DFT results

Compound  Symmetry  Case  Theory  Remark  Result
Ga4AlAsSb4  Cm  -  r²SCAN+D3(BJ)-ATM+SOC  doubtful: it includes the strain energy of another functional's geometry  energy of formation -0.25 eV/atom
Sc2RhGa8  Cmmm  neutral Ga-site vacancy (site 3 of 3), 33-atom supercell, elemental reference states  rev-vdW-DF2  doubtful: it includes the strain energy of another functional's geometry  defect formation energy 1.15 eV
Hf3VC4  Pm-3m  W substitutional on Hf, site fraction 1/12  WC  -  density of states within about 0.4 eV of the Fermi level 0.350 states/eV per atom
YGaI2Cl2  P-1  -  optB86b-vdW  doubtful: it includes the strain energy of another functional's geometry  energy of mixing from YGaI4 and YGaCl4 in the C2/m structure 10.80 meV/atom
W3Mo  Fm-3m  neutral W-site vacancy (next to 8 W), supercell of 32 atoms  GGA-PBEsol  doubtful  density of states within about 0.4 eV of the Fermi level 0.476 states/eV per atom
KLaSSe  R3m  (11-20) slab, slab thickness = 4.3 Å  GGA-PBEsol  -  surface energy 0.55 J/m2
Ta4Cr3  P6/mmm  neutral Ta-site vacancy (14-fold site), 28-atom simulation cell, Cr-rich chemical potentials  rVV10  doubtful: it includes the strain energy of another functional's geometry  defect formation energy 2.59 eV
WHg2TlF6  Immm  (010) slab, slab thickness = 7.8 Å  r²SCAN  -  density of states within about 0.2 eV of the Fermi level 1.455 states/eV per atom